Computed values

compound; space group; functional; remark; net spin moment [μ_B/atom]
Li8Fe4O11; P1, no. 1; DFT-r2SCAN; -; 0.00
Mg7MoBe8Si16P32; I-4, no. 82; DFT-r2SCAN; -; 0.00
Ho4Zr3O12; P-1; DFT-r2SCAN; 4f moments left out; 0.00
Sc4SiS3; I4/mmm; DFT-r2SCAN; -; 0.00
Sr2Cd2Bi3; C2/m, no. 12; r²SCAN+rVV10; -; 0.00
K2NiO2; I4/mmm; r²SCAN+U; -; 0.00
LaY3Sc4O12; Pm, no. 6; DFT-HSE06; -; 0.00
LaCuCdP2; P3m1, no. 156; DFT-r2SCAN; -; 0.00
Co47NiGa16; Fmm2, no. 42; DFT-r2SCAN; -; 1.20
Fe7Sc(PO4)8; P1, no. 1; r²SCAN+U; the magnetic order is undecided; 0.10
Ba2Rh3; P-3m1, no. 164; DFT-r2SCAN; -; 0.37
rocksaline MgMoN2; -; r²SCAN+rVV10; -; 0.00
RbBa2Bi3O9; P-3m1, no. 164; DFT-r2SCAN; -; 0.00
Ac2HgS4; I-42d, no. 122; DFT-r2SCAN; -; 0.00
ZrPd2Zn; Pmmn, no. 59; DFT-r2SCAN; -; 0.00
ScHf6N8; Fm-3m, no. 225; revTPSS; -; 0.00
Ho(OH)2Br; P21/m, no. 11; HSE06+D3; 4f moments left out; 0.00
palmierite-type Ba3Nb2O8; R-3m, no. 166; DFT-r2SCAN; -; 0.00
YScSi2O7; C2, no. 5; DFT-r2SCAN; -; 0.00
rock-salt LaSb; -; DFT-r2SCAN; -; 0.00
Ba5P4; Pnma, no. 62; r²SCAN+rVV10; -; 0.00
Pr2Te4O11; C2/c, no. 15; DFT-HSE06; 4f moments left out; 0.00
Li3Ni2Al4; P-3m1, no. 164; DFT-r2SCAN; -; 0.00
RuBe2; P63/mmc, no. 194; DFT-r2SCAN; the magnetic order is undecided; 0.11